DFT results

Q: What does DFT-r2SCAN give for Be2GaPTe2 in P3m1?
A: The elastic shear modulus is 47 GPa and the elastic modulus (E) is 114 GPa.

Q: What does DFT-PBE give for Y2CH2 in P-3m1?
A: The elastic shear modulus is 66 GPa and the elastic modulus (E) is 161 GPa.

Q: What does DFT-PBE give for ErVO4 in I41/a?
A: The elastic shear modulus is 60 GPa and the elastic modulus (E) is 159 GPa.

Task: estimate the r2SCAN+rVV10 result for RbTl2NbO4 in Imm2.
Answer: elastic shear modulus 9 GPa and elastic modulus (E) 24 GPa

Q: What does DFT-r2SCAN give for Ta5W4Sn in R-3m?
A: The elastic shear modulus is 83 GPa and the elastic modulus (E) is 223 GPa.

Task: estimate the DFT-r2SCAN result for Lu4Ga2O in I4/mmm.
Answer: elastic shear modulus 61.3 GPa and elastic modulus (E) 149 GPa

Task: estimate the DFT-r2SCAN result for EuAl2 in Fd-3m.
Answer: elastic shear modulus 48 GPa and elastic modulus (E) 114 GPa

Q: What does DFT-PBE give for Ta3ReB4 in Immm?
A: The elastic shear modulus is 157.7 GPa and the elastic modulus (E) is 396 GPa.